Compound & Case & Theory & Remark & Reactive adsorption energy from the gas (negative if exothermic) [eV] \\
\hline
SiH(NMe2)3 adsorbed on bare Ru(0001) & coverage 0.99 per nm², reacted: split into SiC6H18N3 (on Ru) and H (on Ru), 1 Si-H bond opened & rev-vdW-DF2 & the same calculation in r2SCAN+rVV10 missed its lab check; other products may be lower & -3.32 \\
SF6 on the clean bixbyite Y2O3(111) surface & coverage 0.52 per nm², reacted: split into SF4 (on Y) and 2 × F (on Y), 2 S-F bonds opened & r²SCAN+rVV10 & not checked against measurements; other products may be lower & -1.75 \\
Mo(NMe2)4 adsorbed on dried amorphous SiO2, with strained, exposed Si and 1.4 free OH per nm² & coverage 0.69 per nm², reacted: split into MoC6H18N3 (on O) and C2H6N (on Si), 1 Mo-N bond opened & RPBE-D3//r²SCAN+rVV10 & the same calculation in r2SCAN+rVV10 missed its lab check; one small patch, and a learned potential made the glass; the surface is metastable, as it has a lower form; other products may be lower & -2.17 \\
SiH2I2/Si(100)-p(2×2), clean surface with buckled dimers & coverage 0.85 per nm², reacted: split into SiH2I (on Si) and I (on Si), 1 I-Si bond opened & r²SCAN+rVV10 & this method missed its lab check; other products may be lower & -3.01 \\